Formula  Space group  Theory  Result
Cs₂Nd₂US₆  C2/m  r2SCAN+rVV10  d<sub>NN</sub>(U–S) 2.72 Å; d<sub>NN</sub>(Nd–S) 2.84 Å; d<sub>NN</sub>(Cs–S) 3.51 Å
Ba₂Ag₂US₅  C2/m  r2SCAN+rVV10  d<sub>NN</sub>(Ag–S) 2.50 Å; d<sub>NN</sub>(U–S) 2.67 Å; d<sub>NN</sub>(Ba–S) 3.11 Å
CsPtGa  No. 67  r2SCAN+rVV10  d<sub>NN</sub>(Pt–Ga) 2.48 Å; d<sub>NN</sub>(Cs–Ga) 3.51 Å
Cu<sub>3</sub>TiS<sub>4</sub>  No. 121  r2SCAN meta-GGA  d<sub>NN</sub>(Cu–S) 2.28 Å; d<sub>NN</sub>(Ti–S) 2.29 Å
LiVCoAl  No. 216  r2SCAN meta-GGA  d<sub>NN</sub>(Li–Al) 2.48 Å; d<sub>NN</sub>(Li–V) 2.48 Å; d<sub>NN</sub>(V–Co) 2.48 Å
ordered YMg<sub>0.25</sub>Zn<sub>0.75</sub>  No. 47  r2SCAN meta-GGA  d<sub>NN</sub>(Y–Zn) 3.03 Å; d<sub>NN</sub>(Y–Mg) 3.14 Å
Cs<sub>3</sub>Ca<sub>2</sub>Br<sub>4</sub>Cl<sub>3</sub>  No. 71  r2SCAN+rVV10  d<sub>NN</sub>(Ca–Cl) 2.68 Å; d<sub>NN</sub>(Ca–Br) 2.82 Å; d<sub>NN</sub>(Cs–Br) 3.56 Å
Hf<sub>2</sub>AlSi<sub>3</sub>  No. 38  r2SCAN meta-GGA  smallest silicon–silicon separation d<sub>min</sub> 2.46 Å; d<sub>NN</sub>(Al–Si) 2.62 Å; d<sub>NN</sub>(Hf–Si) 2.69 Å
ScRhPo  F-43m  r2SCAN meta-GGA  d<sub>NN</sub>(Rh–Po) 2.78 Å; d<sub>NN</sub>(Sc–Rh) 2.78 Å
L21 TmPd₂Sn  -  r2SCAN meta-GGA  d<sub>NN</sub>(Pd–Sn) 2.89 Å; d<sub>NN</sub>(Tm–Pd) 2.89 Å
BaInGe<sub>2</sub>S<sub>6</sub>  No. 15  r2SCAN+rVV10  d<sub>NN</sub>(Ge–S) 2.24 Å; d<sub>NN</sub>(In–S) 2.58 Å; d<sub>NN</sub>(Ba–S) 3.18 Å
NiCr5O9  P-3  r2SCAN+U  d<sub>NN</sub>(Cr–O) 1.85 Å; d<sub>NN</sub>(Ni–O) 1.99 Å
NaAg<sub>2</sub>CuCl<sub>6</sub>  No. 1  r2SCAN meta-GGA  d<sub>NN</sub>(Cu–Cl) 2.27 Å; d<sub>NN</sub>(Ag–Cl) 2.46 Å; d<sub>NN</sub>(Na–Cl) 2.69 Å
TaRh<sub>2</sub>Ir<sub>8</sub>  No. 12  r2SCAN meta-GGA  smallest iridium–iridium separation d<sub>min</sub> 2.70 Å; d<sub>NN</sub>(Rh–Ir) 2.70 Å; d<sub>NN</sub>(Ta–Ir) 2.71 Å
Ni(BrO4)2·6H2O  P-3  r2SCAN+rVV10  d<sub>NN</sub>(H–O) 0.97 Å; d<sub>NN</sub>(Br–O) 1.62 Å; d<sub>NN</sub>(Ni–O) 2.05 Å
Ac<sub>5</sub>U<sub>2</sub>S<sub>12</sub>  No. 12  r2SCAN+rVV10  d<sub>NN</sub>(U–S) 2.60 Å; d<sub>NN</sub>(Ac–S) 2.93 Å
Tb<sub>5</sub>Tl<sub>3</sub>  No. 140  r2SCAN meta-GGA  smallest thallium–thallium separation d<sub>min</sub> 3.05 Å; d<sub>NN</sub>(Tb–Tl) 3.14 Å
VMoRh6  P4/mmm  r2SCAN meta-GGA  smallest rhodium–rhodium separation d<sub>min</sub> 2.67 Å; d<sub>NN</sub>(V–Rh) 2.68 Å; d<sub>NN</sub>(Mo–Rh) 2.69 Å
V<sub>4</sub>C<sub>2</sub>SbAs  No. 187  r2SCAN meta-GGA  d<sub>NN</sub>(V–C) 2.05 Å; d<sub>NN</sub>(V–As) 2.52 Å; d<sub>NN</sub>(V–Sb) 2.84 Å
Mg14AlCrO16  Pmmm  r2SCAN+U  d<sub>NN</sub>(Al–O) 1.82 Å; d<sub>NN</sub>(Mg–O) 1.97 Å; d<sub>NN</sub>(Cr–O) 2.09 Å
Pd<sub>4</sub>PtSn  No. 65  r2SCAN meta-GGA  smallest palladium–palladium separation d<sub>min</sub> 2.78 Å; d<sub>NN</sub>(Pd–Pt) 2.78 Å; d<sub>NN</sub>(Pd–Sn) 2.78 Å
La<sub>5</sub>MgCu<sub>4</sub>  No. 123  r2SCAN meta-GGA  d<sub>NN</sub>(La–Cu) 3.10 Å; d<sub>NN</sub>(La–Mg) 3.51 Å
Ba<sub>2</sub>NiRhGa<sub>6</sub>  No. 166  r2SCAN meta-GGA  d<sub>NN</sub>(Ni–Ga) 2.43 Å; d<sub>NN</sub>(Rh–Ga) 2.45 Å; d<sub>NN</sub>(Ba–Ga) 3.44 Å
Ca2CuGe  P21/m  r2SCAN meta-GGA  d<sub>NN</sub>(Cu–Ge) 2.48 Å; d<sub>NN</sub>(Ca–Cu) 2.93 Å